Calculated properties

The reaction H2Se(g) → SeH* + H* (dissociative adsorption; SeH goes to the Ga atom and H to the Sb atom) at two bonded surface atoms (bare Ga and bare Sb) on GaSb(110) surface without adsorbates (surface supercell of 1.58 nm²) was studied in transition-state theory on RPBE//r2SCAN+rVV10 (remark: r2SCAN+rVV10 missed its lab check on barriers), where its lg(r/s⁻¹) per free surface site, gas → TS, 1 Torr, 400 °C equals -2.3, its lg(r/s⁻¹) per free surface site, gas → TS, 1 Torr, 550 °C equals -1.4 and its lg(r/s⁻¹) per free surface site, gas → TS, 1 Torr, 700 °C equals -0.8.
Within LDA on PBEsol geometries, random substitution of copper by molybdenum in Cu (Fm-3m, #225) (12.0 per 100 host sites, ferromagnetic initial configuration) (remark: relaxed without spin) is found to have a magnetic moment magnitude averaged over atoms of 0.00 μ_B and a maximum magnitude of the on-site magnetic moment of 0.00 μ_B.
Within RPBE, diffusion of thorium in bulk iridium (remark: the same calculation in r2SCAN missed its lab check) is found to have an energy of Th in the substitutional position above its ground-state configuration there of 0.00 eV and an energy of the Th–vacancy complex on Ir sites above the most stable Th configuration there of 0.51 eV.
A pair made of substitutional N and substitutional O in diamond (C) (charge 0, spin 1/2, about Cs symmetry, nucleus: C with 3 C at 1.47 to 1.49 Å, with the most spin) was studied in r2SCAN on HSE06 geometries, where its ∫(ρ↑ − ρ↓) dV over the atom's Voronoi cell equals 0.652 electrons.
Within TASK on r2SCAN+rVV10 geometries, V-doped 2H-WS$_{2}$ (P63/mmc) with 3.12% of W sites substituted (5.7×10²⁰ cm⁻³) (periodically doped bulk layered solid, neutral dopants, cell held at the pristine r2SCAN+rVV10 size and shape, no spin-orbit interaction) (remark: the same calculation in HSE06 missed its lab check) is found to have a conductivity effective mass along c for the undoped host with rigid bands at the same hole concentration of 0.914 mₑ and an optical mass for E ⊥ c in the rigid-band model of the undoped crystal at matched hole density of 0.675 mₑ.
A pair made of a substitutional C impurity at the As site and a Ga-on-As antisite defect in GaAs (lowest formation energy configuration for each q) was studied in HSEsol (remark: the spin is unsure), where its lowest eigenvalue of the elastic dipole tensor in charge state 0 (positive for lattice expansion) equals -13.4 eV, its median of the three elastic dipole tensor eigenvalues for the defect with charge 0 (positive when the crystal tends to expand) equals -10.6 eV and its elastic dipole tensor, max. principal value (q = 0, > 0 for expansion) equals -2.6 eV.
HF$_{2}$⁻-mediated Si–N bond breaking in the SiF$_{3}$-NHSiF$_{3}$ cluster model of silicon nitride in water (1 M etchant, 3 more waters treated explicitly, associative channel, distinct from the lowest-lying path found) was studied in r2SCAN-D4/SMD//B3LYP-D4 (remark: this method missed its lab check; ωB97M-V's Si-N barriers are far below those from measured etch rates), where its ΔG‡ at 25 °C (maximum rise in G from the reactants or any prior minimum) equals 36.0 kJ mol⁻¹.
Within optB88-vdW//rev-vdW-DF2, the reaction Rh(acac)(CO)$_{2}$* → Rh(CH$_{3}$C(O)CHC(CH$_{2}$)O)(CO)$_{2}$* + H* on Rh(211) precovered with 11.2 B per nm² (1.78 nm² cell, acac: acetylacetonate) (remark: the same calculation in rev-vdW-DF2 missed its lab check on clean surfaces' barriers; the surface itself rearranges) is found to have an E$_{a}$ from the adsorbed reactant of 0.66 eV.
Within PBEsol (partly with r2SCAN force constants) + T-matrix, Rh on Si's site in β-Si3N4 (P63/m) (charge +1) (remark: not checked against measurements; the defect's scattering is probably a little low; a charged defect's resonance can depend on the cell's size; this method makes the pure crystal's conductivity far too high) is found to have a lowest-lying phonon scattering resonance frequency, phase-shift derived, sharp or broad of 3.4 THz.
A pair made of a substitutional Ga impurity at the Al site and a substitutional Ti impurity at the Al site in AlN (charge 0, spin 1/2, about C1 symmetry, nucleus: Ti with 4 N at 1.96 to 2.05 Å, part of the defect and with the most spin) was studied in r2SCAN on HSE06 geometries (remark: not checked against measurements), where its quadrupole coupling constant eQV_zz/h for titanium-47 equals -30.9 MHz.
Intact adsorbed aniline on Cu$_{2}$O(111) (clean surface) (0.81 nm⁻² coverage) was studied in r2SCAN on r2SCAN+rVV10 geometries (remark: another termination may be more stable; the surface is metastable, as it has a lower form; includes a rearrangement of the slab), where its adsorption-induced vacuum level shift ΔE$_{vac}$ (relative to the surface without adsorbate) equals -0.98 eV.
Within PBEsol, the band of the O-H stretch of weakly hydrogen-bonded OH bonded to Si (the higher in wavenumber of 2 such; 2 modes per cell) at the reacting site before the step O-H* + Hf(MeCp)2Me(OMe) → O-Hf(MeCp)2Me* + MeOH on α-cristobalite SiO2(101) with 4.9 single silanols per nm² (1.6 nm² cell) is found to have a ⟨d⟩ of the stretching bonds of 0.979 Å.
A Br atom (bonded to Ti of the surface) of reacted SiBr4 (split into Br3Si (on Ti) and Br (on Ti)) on bare TiN(100) (coverage 0.86 per nm²) was studied in PBEsol ΔSCF on r2SCAN+rVV10 geometries (remark: not checked against measurements; other products may be lower), where its Br 3d5/2 binding energy shift relative to Br bonded to Si in gas-phase SiBr$_{4}$ (work function of the adsorbate-free surface added) equals -5.31 eV.
Nb migration by the vacancy mechanism in ScAl (Pm-3m) (on Sc's site, paired with a vacancy of Sc) was studied in PBEsol on r2SCAN geometries (remark: not checked against measurements; the whole cell distorts, so it may depend on the cell's size; activation energies built on it missed their lab check), where its barrier to long-range 3D migration equals 1.84 eV and its maximum saddle-point energy of the dopant-moving jumps, with the lowest dopant–vacancy pair as zero equals 1.84 eV.
Within PBEsol on HSE06 geometries, a pair made of a substitutional Ti impurity at the Mg site and an O vacancy in MgO (charge 0, spin 1, about C4v symmetry, nucleus: Ti with 5 O at 2.14 to 2.27 Å, part of the defect and with the most spin) (remark: transition-metal guests' couplings missed their lab check; the orbital term is left out, and may be large) is found to have a dipolar hyperfine constant T for ⁴⁷Ti (A∥ = a$_{iso}$ + 2T) of -6.55 MHz.
Within HISS, As substituting for the Si of a Si dangling bond back-bonded to two N and one O, near the Si$_{2}$N$_{2}$O/Si(001) interface (at a depth of 3.4 Å in amorphous Si$_{2}$N$_{2}$O from interface 2) (remark: one site in one model; not checked against measurements) is found to have a passivation reaction energy (negative if exothermic) exchanging atoms with grey As and Si (Fermi level at mid-gap of Si) of 2.88 eV.
Within transition-state theory on r2SCAN+rVV10, a lone Cl ad-atom on Ag(110) (remark: this method missed its lab check on barriers; only a scale, as the barrier is under 3 kT) is found to have a surface-diffusion hop rate per path, lowest-barrier direction, 25 °C of 1.1e+11 s⁻¹, a surface-diffusion hop rate per path, lowest-barrier direction, 100 °C of 1.2e+11 s⁻¹, a surface-diffusion hop rate per path, lowest-barrier direction, 250 °C of 1.4e+11 s⁻¹ and a surface-diffusion hop rate per path, lowest-barrier direction, 400 °C of 1.6e+11 s⁻¹.
One impact of a neutral 35 eV Ar atom on clean (100) surface of Si$_{0.5}$Ge$_{0.5}$ with a p(2×2) arrangement of buckled dimers (incident along the normal, aimed at a point 0.1 Å from the highest atom, which is Ge, on a line that passes 0.09 Å from Ge at the top and 1.84 Å from Ge 1.7 Å below the top, slab at 0 K, at the moment of the greatest force on the projectile) was studied in r2SCAN (remark: not checked against measurements; one trajectory, not a mean), where its PE vs. resting slab + distant projectile equals 22.23 eV.
Within HSE06, a substitutional Ir impurity at the Al site in Al$_{7}$BN$_{8}$ (Cm, #8) (chemically ordered alloy, 4b site, 4 N neighbors, mean bond length 1.90 Å) (remark: spin-orbit coupling matters here, and is left out; less sure for a partly filled d or f shell; the host's gap may be too narrow) is found to have an ε(2+/+) − E$_{v}$ of 1.62 eV, an E$_{c}$ − ε(2+/+) of 3.42 eV, an ε(+/0) − E$_{v}$ of 2.12 eV, an E$_{c}$ − ε(+/0) of 2.93 eV, an ε(0/-) − E$_{v}$ of 2.75 eV and an E$_{c}$ − ε(0/-) of 2.30 eV.
Within LAK on r2SCAN geometries, an H atom (of a hydroxyl; nearest O at 0.978 and 1.76 Å; its O has In at 2.05 Å (which has 6 O), In at 2.12 Å (6 O)) at interstitial H (charge +1; as a hydroxyl; nearest metals Ga at 2.3 Å, In at 2.5 Å, Zn at 2.5 Å, In at 2.8 Å and In at 3.4 Å) in non-crystalline InGaZnO$_{4}$ (remark: such values missed their lab check, which had only other elements; a learned potential made the glass; includes a lasting rearrangement of the glass) is found to have a ²H QCC (C_Q) of 0.244 MHz and an EFG asymmetry parameter η of 0.10.
Within r2SCAN, an O atom (bonded to 3 In and 1 Ga; 2.51 Å from the defect) at interstitial H (charge -1; as a hydroxyl; nearest metals In at 2.4 Å, In at 2.5 Å, In at 2.5 Å, In at 2.6 Å and Ga at 3.0 Å) in amorphous In-Ga oxide (In:Ga = 2:1) (remark: such values missed their lab check; a learned potential made the glass; metals trap two of the electrons, and in HSE06 such forms are almost never as stable as charge +1; includes a lasting rearrangement of the glass) is found to have a ¹⁷O quadrupole coupling constant (C_Q) of -2.72 MHz and an EFG asymmetry parameter η of 0.36.
the reaction HfH(cyclo[CCHCHCHCH])Cp(NH)* → HfH(cyclo[CCHCHCHCH])(NH)* + (Cp)* on Hf/N-terminated HfN(100) was studied in RPBE//rev-vdW-DF2 (remark: the saddle has no imaginary mode on a rigid slab; the barrier may be too low, as DFT didn't follow the whole path), where its E$_{a}$ from the adsorbed reactant equals 1.13 eV.
Within PW6B95-D3(BJ)//ωB97X-D3(BJ), the gas-phase oxidative addition Ru(acac)2(CO) + N2H4 → Ru(acac)2(NH2)2(CO) (acac: acetylacetonate) (remark: the same calculation in ωB97M-V missed its lab check on activation energies; spin-contaminated) is found to have a 298 K enthalpy of the transition structure for elementary step 1 of 2 on the singlet PES relative to infinitely separated reactants of 18.4 kJ mol⁻¹.
Pd$_{2}$Al$_{3}$ (P-3m1, #164) (D5₁₃ structure, uniaxial tension along [10-10], all other stress components relaxed) was studied in r2SCAN, where its [-12-10] lateral strain at a longitudinal tensile strain of 15% equals -6.2 %, its [-12-10] lateral strain at a longitudinal tensile strain of 17.5% equals -7.4 %, its [-12-10] lateral strain at a longitudinal tensile strain of 20% equals -8.9 %, its [-12-10] lateral strain at a longitudinal tensile strain of 22.5% equals -10.2 % and its [-12-10] lateral strain at a longitudinal tensile strain of 25% equals -11.4 %.
Ca diffusion by exchange with a vacancy in RuAl (Pm-3m, #221) (substitutional on the Ru site, paired with V_Ru) was studied in optB86b-vdW on r2SCAN geometries (remark: not checked against measurements; an upper bound; activation energies built on it missed their lab check), where its barrier to long-range 3D migration equals 2.16 eV and its maximum saddle-point energy of the dopant-moving jumps, with the lowest dopant–vacancy pair as zero equals 0.84 eV.
amorphous SrTiO$_{3}$ with one added Zn atom (ε$_{F}$ = E$_{g}$/2, referenced to the VBM) was studied in DD-PBE0 on r2SCAN geometries (remark: not checked against measurements; a learned potential made the glass), where its most stable charge state equals 2 e.
The band of the torsion of OH bonded to Ga (mixed with the Ga-O stretch of OH bonded to Ga; the highest in wavenumber of 4 such; one mode per cell) on GaN(0001) with Ga on-top site coverages θ(OH) = 0.75 and θ(H$_{2}$O) = 0.25 (simulation cell of 1.0 nm²) was studied in PBEsol (remark: not checked against measurements; the slab has an unscreened polarization field; another conformer than in r2SCAN+rVV10), where its out-of-plane IR intensity per cell equals 0.0 km/mol.
The reaction Sn* + 4 F* + C2H6(g) → Sn vacancy + SnF3(C2H5)(g) + HF(g) at a top Sn atom (originally bonded to 6 F) on SnF4(001) (1.65 nm² cell) was studied in HSE06-D3(BJ)//r2SCAN+rVV10 (remark: r2SCAN+rVV10 missed its lab check on which materials etch), where its overall ΔE per removed atom equals 4.20 eV.
A pair made of substitutional S and substitutional S in Si (lowest formation energy configuration for each q) was studied in HSE06 (remark: a charge isn't stable at this strain), where its ΔE$_{f}$ at +2% biaxial strain in the (001) plane, lowest-energy defect orientation, q = 0 equals -126 meV.
oxygen vacancy with 2 incorporated hydrogen atoms near the interface of amorphous ZrO$_{2}$ on amorphous Al$_{2}$O$_{3}$ (at a depth of 0.1 Å in amorphous Al$_{2}$O$_{3}$ from interface 1) was studied in HISS (remark: one site in one model; includes a wider rearrangement of the stack; a lower structure may be missing; the passivant doesn't stay bonded at the defect; not checked against measurements), where its E$_{b}$ relative to 2 free H atoms (positive if bound), E$_{F}$ at the VBM of a-ZrO$_{2}$ equals 12.05 eV and its E$_{bind}$(2 H) referenced to free atoms, positive for binding, at E$_{F}$ = midgap of a-ZrO$_{2}$ equals 6.19 eV.
Within r2SCAN, a Zn atom (bonded to 4 O; to 3 O without the defect; 2.19 Å from the defect) at interstitial H (charge -1; as a hydroxyl; nearest metals Zn at 2.2 Å, Zn at 2.3 Å, Ga at 2.4 Å, Ga at 2.5 Å and Zn at 2.6 Å) in amorphous GaZnO_x (Ga/Zn = 1/1) (remark: not checked against measurements; a learned potential made the glass; metals trap two of the electrons; includes a lasting rearrangement of the glass; without the cell's charged background, about 0.2 eV higher per unit of positive charge; with the core hole its sign may differ) is found to have an initial-state ΔBE(Zn 1s) vs. the Zn mean in the defect-free film of -0.09 eV and a defect-induced initial-state shift in the Zn 1s binding energy of the same atom of -0.71 eV.
Within RPBE, an ordered alloy with Sn on 1 of 16 Ge sites in Ge (Fd-3m) (neutral Ge15Sn cell of symmetry F-43m) is found to have a lattice constant a$_{avg}$ expressed for the parent unit cell of 5.880 Å.